{"formula": "Zr₅SiSb₃", "sg": "P6₃/mcm", "xc": "DFT (r2SCAN)", "formation energy per atom [eV atom⁻¹]": -0.90}
{"formula": "Bi₃S₄", "sg": "C2/m", "xc": "r²SCAN+rVV10", "formation energy per atom [eV atom⁻¹]": -0.29}